Simulation summary

| crystal | symmetry | method | incompressibility [GPa] |
|---|---|---|---|
| Ca3La6BC2Pb3 | C2/m | MACE-MPA-0 (machine-learned potential) | 56 |
| CuMo4GeC2 | P-6m2, no. 187 | PBEsol | 224 |